Simulation summary

| crystal | space group | method | remark | enthalpy of formation [eV atom⁻¹] |
|---|---|---|---|---|
| SrAgGa3 | I4mm | r2SCAN-L | doubtful: it includes the strain energy of another functional's geometry | -0.4 |
| TaSi4C5 | P3m1, No. 156 | MACE-MPA-0 (machine-learned potential) | - | -0.1 |
| Al3Ga2As5 | Imm2, No. 44 | PET-MAD-S 1.6 (machine-learned potential) | - | -0.5 |
| TiNb2Sb | P42/mmc, No. 131 | r²SCAN | - | -0.4 |
| WPdNi4 | F-43m | mBEEF | - | 0.0 |
| 2H-YCuO2 | P63/mmc, No. 194 | r²SCAN | - | -2.6 |
| Si3GeS8 | P1, No. 1 | r2SCAN+D3(BJ) | - | -0.7 |
| Mg3Zn2Se5 | C2/m, No. 12 | r²SCAN | - | -1.1 |